compound  space group  system  experimental value  theory  result
orthorhombic ordered In$_{0.5}$Ga$_{0.5}$As$_{0.5}$Sb$_{0.5}$  #25  at 4.5 GPa  -  DFT (PBE)  longest distance from Ga to its first shell of neighbours 2.606 Å; change in volume -7.588 %
zinc-blende BP  #216  -  electronic permittivity = 8.6 (zincblende), refractive index = 3.32 (at 488 nm, 298 K, Brewster angle)  DFT-LDA  mean electronic relative permittivity 9.195; long-wavelength refractive index (mean over directions) 3.032; birefringence (extraordinary less ordinary index) 0.000